compound, symmetry, case, theory, E_surf [J m⁻²]
Fe2Pd, "I4/mmm, #139", (103) face, r²SCAN, 1.8